Q: What does r2SCAN+U give for tetragonal Cs2KMnF6 (space group I4/mmm)?
A: The mean Bader basin volume (Cs) is 33.7 Å³, the mean Bader basin volume (K) is 17.9 Å³, the mean Bader basin volume (Mn) is 7.5 Å³ and the mean Bader basin volume (F) is 15.3 Å³.